DFT results

TaRe (Cmmm), Hf substituting for Ta, 1 in 16 by DFT-r2SCAN => substitution energy E$_{sub}$ 0.15 eV
LiMgAg$_2$ (P4/mmm, No. 123) by DFT-PBE => density 5.869 g/cm3, nearest-neighbor distance averaged over all atoms 2.835 Å, average bond length from Mg to its 8 closest atoms 2.835 Å, average bond length from Li to its 8 closest atoms 2.835 Å